DFT results

Cu2Al3 (P-3m1) / RPBE on rescaled r2SCAN geometries (remark: not checked against measurements) / area-normalised bulk conductance in the ballistic limit ([1-210] direction, 300 K): 0.608 ×10¹⁵ S/m²
polar Pca2₁ phase of Hf0.25Zr0.75O2 with 6.25 cat.% Ga and compensating vacancies on 1.56% of O sites, stress-free, one SQS (Zr23Hf7Ga2O63), homogeneous switching, polar layers become spacers and spacers become polar / HSE06 on r2SCAN+rVV10 geometries / theoretical band gap (at the transition state): 5.2 eV
an interstitial N2 molecule in amorphous In-Zn oxide (In:Zn = 1:2), mean over sites beside voids / HSE06 (relaxed in HSE06) + transition-state theory with r2SCAN prefactors (remark: a learned potential made the glass; not checked against measurements; a lower hop is often missed; one hop doesn't show how mobile it is) / lg of the lowest-barrier N2 hop rate in s⁻¹ at 100 °C and charge 0: -9.6 / lg of the lowest-barrier N2 hop rate in s⁻¹ at 250 °C and charge 0: -3.1 / lg of the lowest-barrier N2 hop rate in s⁻¹ at 400 °C and charge 0: 0.5
O interstitial at the SiO2/Si0.5Ge0.5(001) interface (Si0.5Ge0.5 strained to Si), Si0.5Ge0.5 side of interface 2 at 0.9 Å, 1 Ge + 1 Si bonded (q = 0) and 2 Si bonded (q = -2) / HSE06 (remark: one site in one model) / total spin magnetisation in charge state 0: 0.00 Bohr magnetons / shortest bond length of the O atom, to Si, charge state 0: 1.596 angstrom / intrinsic atomic orbital charge, O atom, q = 0: -0.88 e
MoN (Pnma), interstitial Pt / optB86b-vdW on r2SCAN geometries (remark: not checked against measurements; the perfect host can distort, which makes this less sure; it pushes an atom of N off its site) / heat of solution of Pt from bulk platinum: 7.73 eV
AuAl2 (Fm-3m), free-standing 3.12 nm thick (111) film, 27 atomic layers, both faces Al-terminated and cut 0.87 Å above the next Au layer / r2SCAN (remark: this method missed its lab check on elements' work functions) / work function: 4.45 eV
loss of one F atom from adsorbed BH2F to the Rh(100) surface, leaving BH2* and F* / optB88-vdW//rev-vdW-DF2 (remark: the same calculation in rev-vdW-DF2 missed its lab check; the path may rise further; only an estimate, as no saddle converged; further bonds break past the saddle; the top lies below the separated reactants or products) / activation energy (Ea) relative to the adsorbed reactant state: -0.02 eV / energy of the activated complex relative to the reactant in the gas phase: -0.16 eV
clean (001) face of TiSi2 in the C54 structure, Si atom (bonded to H, and to 2 Si and 2 Ti of the surface) of intact adsorbed SiH3, surface coverage 0.64 nm⁻² / PBEsol ΔSCF on r2SCAN+rVV10 geometries (remark: not checked against measurements; the thin slab distorts; the surface is metastable, as it has a lower form) / work-function-corrected Si 2p3/2 binding energy shift vs. Si with 4 bonded H neighbours in SiH4 vapour (Φ of the adsorbate-free surface added): -3.18 eV
monoclinic-phase HfO2 (-111), bare, then loaded with HF at 1.5 per square nanometre, recoil ejection of F from the surface, single trajectory, F bonded to 1 surface Hf atom and 0.07 Å lower than the highest atom, given 8.014 eV of kinetic energy along the outward normal, 1.31 nm² supercell, T = 0 K / r2SCAN molecular dynamics / peak magnitude of the restoring force acting on the F recoil: 2.94 eV/Å / fluorine height increase Δh at peak force: 0.54 angstrom / ejection angle from the surface normal as the F clears the surface: 3 ° / lateral KE of the ejected F as it comes clear: 0.01 eV / kinetic energy in the slab upon escape of the fluorine atom: 0.25 eV / maximum substrate atom displacement at the moment of F escape: 0.86 angstrom
surface reaction CH3OH_ads → CH2OH_ads + H_ads on Ru(0001) with 11.8 × 10¹⁴ cm⁻² of preadsorbed F, surface cell area 1.02 nm² / r2SCAN+rVV10//rev-vdW-DF2 (remark: the same calculation in rev-vdW-DF2 missed its lab check on clean surfaces' barriers; the barrier may be too high, as the path starts above the reactants' lowest state; any barrier to entering the layer is left out) / energy of the activated complex relative to the reactant in the gas phase: 0.14 eV
Ti(0001)/w-ZnO(0001)/Ti(0001) junction in short circuit, 8 cation planes, hcp Ti clamped to the film's in-plane lattice parameter, single-domain film / r2SCAN+rVV10 (remark: the same calculation in HSE06 missed its lab check; an electrode reconstructed; an interface reacted; carriers spilled into the film in r2SCAN+rVV10, so barriers and fields reflect a pinned band edge, not the interface) / Schottky barrier for electrons ΦBn (P away from the contact): -0.88 eV / electron barrier height for polarization directed toward the interface: -0.19 eV / hole barrier height for polarization directed away from the interface: 2.06 eV / hole barrier Φh at the interface with positive bound polarization charge: 1.37 eV
hexagonal La2O3 (P-3m1), C_O center, spin magnetic moments of 1 and 0 μB in charge states +5 and +4, respectively, metastable in charge state +5 / HSE06 (remark: it has rearranged away from the named sites; one charge is never the lowest (negative U); an unsure charge correction; the host itself traps this carrier about as well) / (5+/4+) charge transition level above the VBM: 0.54 eV / (5+/4+) charge transition level below the CBM: 4.70 eV